{"compound": "monoclinic HfO2", "system": "Te replacing O (Te_O), O site with 4 Hf ligands, mean bond length 2.20 Å, net spin moment 1 μB when the charge is +5 and 0 μB when it is +4, metastable geometry at charge +4", "method": "r2SCAN", "remark": "it has rearranged away from the named sites; one charge is never the lowest (negative U); an unsure charge correction; such values missed their lab check", "reorganisation energy λ for q = +5, starting at the q = +4 equilibrium geometry [eV]": 0.78, "HR factor, q = +5, starting at the q = +4 geometry": 25, "ħΩ (charge +5, +5/+4 configuration coordinate) [meV]": 24, "reorganisation energy λ for q = +4, starting at the q = +5 equilibrium geometry [eV]": 0.86, "HR factor, q = +4, starting at the q = +5 geometry": 27, "ħΩ (charge +4, +5/+4 configuration coordinate) [meV]": 25}
{"compound": "4H-CSi", "system": "Au interstitial (Au_i), net spin moment: 1 μB for charge +2, 0 μB for charge +1, metastable defect configuration for charge +1", "method": "DD-r²SCAN", "remark": "such values missed their lab check", "reorganisation energy λ for q = +2, starting at the q = +1 equilibrium geometry [eV]": 0.32, "HR factor, q = +2, starting at the q = +1 geometry": 8.0, "ħΩ (charge +2, +2/+1 configuration coordinate) [meV]": 32, "reorganisation energy λ for q = +1, starting at the q = +2 equilibrium geometry [eV]": 0.33, "HR factor, q = +1, starting at the q = +2 geometry": 8.1, "ħΩ (charge +1, +2/+1 configuration coordinate) [meV]": 32}
{"compound": "β-N4Si3", "system": "As replacing N (As_N), N site with 3 Si ligands, mean bond length 1.74 Å, net spin moment 1 μB when the charge is -1 and 0 μB when it is -2, metastable geometry at charge -2", "method": "HISS", "remark": "one charge is never the lowest (negative U); such values missed their lab check", "reorganisation energy λ for q = -1, starting at the q = -2 equilibrium geometry [eV]": 1.97, "HR factor, q = -1, starting at the q = -2 geometry": 37, "ħΩ (charge -1, -1/-2 configuration coordinate) [meV]": 50, "reorganisation energy λ for q = -2, starting at the q = -1 equilibrium geometry [eV]": 1.51, "HR factor, q = -2, starting at the q = -1 geometry": 26, "ħΩ (charge -2, -1/-2 configuration coordinate) [meV]": 53}
{"compound": "Si", "system": "Au interstitial (Au_i), net spin moment: 1 μB for charge 0, 0 μB for charge -1, metastable defect configuration for charge -1", "method": "HSE06", "remark": "one charge is never the lowest (negative U); such values missed their lab check", "reorganisation energy λ for q = 0, starting at the q = -1 equilibrium geometry [eV]": 0.01, "HR factor, q = 0, starting at the q = -1 geometry": 0.23, "ħΩ (charge 0, 0/-1 configuration coordinate) [meV]": 34, "reorganisation energy λ for q = -1, starting at the q = 0 equilibrium geometry [eV]": 0.01, "HR factor, q = -1, starting at the q = 0 geometry": 0.22, "ħΩ (charge -1, 0/-1 configuration coordinate) [meV]": 33}